When a neutral Al interstitial in layered hexagonal AlN in P63/mmc (48-atom cell, N-rich) is calculated with DFT-PBEsol, the formation energy is 13.7 eV.

When a neutral Al antisite on the In site (Al_In) in Ga2AlInO6 in R3 (40-atom cell, from the pure elements) is calculated with PET-MAD-S 1.6 (machine-learned potential), the formation energy is -3.4 eV.

When a neutral Ga vacancy in a sheet of InGaSe2 (48-atom cell, from the pure elements) is calculated with DFT (r2SCAN), the formation energy is 2.6 eV.

When a neutral vacancy on the Ni sublattice (V_Ni) (site 1 of 2) in CoNi4Si10 in Immm (30-atom cell, from the pure elements) is calculated with SevenNet-l3i5 (machine-learned potential), the formation energy is 1.4 eV.